Calculated properties

* TaC (Fm-3m), randomly placed Cl atoms on C sites, 12.0 per 100 lattice sites, or 24% of the C sites: DFT (PBEsol) (remark: the lattice partly rebuilt itself on relaxing; a cell changed shape, which a film might not allow; not fully relaxed) typical d_NN(Cl–Cl) 2.90 Å, typical separation of Cl from its nearest C neighbour 3.01 Å, typical separation of Cl from its nearest Ta neighbour 2.46 Å, typical d_NN(C–C) 3.11 Å, typical separation of C from its nearest Ta neighbour 2.10 Å, typical d_NN(Ta–Ta) 2.88 Å